Calculated properties

formula & symmetry & theory & remark & result \\
\hline
CsHSe & I4mm & GLLB-SC & doubtful & directionally averaged hole effective mass (harmonic mean) 1.531 m0 \\
monoclinic LuNbS₄ & P2/c & vdW-DF2 & - & directionally averaged hole effective mass (harmonic mean) 0.451 m0 \\
BaO$_{4}$Pb$_{2}$Sr & P4/mmm & WC & - & directionally averaged hole effective mass (harmonic mean) 0.129 m0 \\
Bi$_{2}$MgTe$_{4}$ & R$\bar{3}$m & rVV10 & - & directionally averaged hole effective mass (harmonic mean) 0.192 m0; polycrystalline shear modulus in the Voigt-Reuss-Hill approximation 18.75 GPa; VRH-averaged elastic modulus E 47.86 GPa; c$_{11}$ 65.80 GPa; c$_{12}$ 24.11 GPa \\
FLiSSr & P4/nmm & r2SCAN+SOC & doubtful & directionally averaged hole effective mass (harmonic mean) 1.082 m0 \\
BaCa$_{2}$S$_{3}$ & Immm & PBEsol & - & directionally averaged hole effective mass (harmonic mean) 0.688 m0; polycrystalline shear modulus in the Voigt-Reuss-Hill approximation 24.56 GPa; VRH-averaged elastic modulus E 62.86 GPa; Poisson's ratio from the Hill-averaged bulk and shear moduli 0.280; polycrystalline P-wave velocity 4.958 km s⁻¹ \\
C$_{4}$HfSiTi$_{2}$ & P3m1 & r²SCAN & - & directionally averaged hole effective mass (harmonic mean) 1.317 m0 \\
Hg$_{4}$MgS$_{5}$ & R3m & r2SCAN+rVV10 & doubtful: the gap is so narrow that the bands may be inverted & directionally averaged hole effective mass (harmonic mean) 0.097 m0 \\
BaO$_{6}$TeW & P3 & MS0 & doubtful & directionally averaged hole effective mass (harmonic mean) 4.058 m0 \\
Ag$_{2}$AlBSe$_{4}$ & I$\bar{4}$ & r²SCAN & - & directionally averaged hole effective mass (harmonic mean) 0.773 m0 \\
BiInS$_{3}$ & Cmc2$_{1}$ & r2SCAN+D3(BJ) & - & directionally averaged hole effective mass (harmonic mean) 0.776 m0 \\
LaBiO4 & I41/a & LDA & - & directionally averaged hole effective mass (harmonic mean) 2.672 m0 \\